DFT-HSE06 predicts that the Mo_{Sn} defect in rutile SnO2 (charge 0, spin 1, about C2h symmetry, nucleus: Mo with 6 O at 2.01 to 2.06 Å, part of the defect and with the most spin) (remark: transition-metal guests' couplings missed their lab check; the orbital term is left out, and may be large) has a smallest-magnitude principal component of the molybdenum-95 hyperfine interaction of 49.5 MHz, an intermediate-magnitude principal value of the ⁹⁵Mo hyperfine tensor of 92.1 MHz, a ⁹⁵Mo HFC tensor principal component (largest in magnitude) of 93.4 MHz and a ⁹⁵Mo isotropic HFCC due to spin polarization of the core electrons of 18.1 MHz.